Calculated properties

Within optB88-vdW//rev-vdW-DF2, Al(CH3)3F(a) → Al(CH3)2F(a) + CH3(a) on the molybdenum (111) surface (remark: the same calculation in rev-vdW-DF2 missed its lab check; no saddle, as the path falls straight to the products) is found to have a forward barrier on the proposed reaction coordinate, measured from the adsorbed reactant of 0.20 eV.